Calculated properties

HSE06 on r2SCAN geometries predicts that an In atom (bonded to 6 O; 3.95 Å from the defect) at interstitial H (charge -1; as H on metal; nearest metals Ga at 1.6 Å, Zn at 1.7 Å, In at 3.3 Å, Ga at 3.4 Å and In at 3.4 Å) in underdense amorphous InGaZnO<sub>4</sub> of density 5.24 g/cm³ (remark: such values missed their lab check, which had only other elements; a learned potential made the glass; usually not the lowest form at this charge) has a quadrupole coupling C_Q of ¹¹⁵In of -343 MHz.